Formula  Symmetry  Method  Result
rhombohedral Co1 Cr1 O3  R$\bar{3}$  HSE06  calculated least direct gap 3.89 eV; density 5.88 g/cm³; energy above competing phases 76 meV/atom
triclinic Ca7 Cu1 O16 Sr8  P1  r2SCAN  volume 16 Å³/atom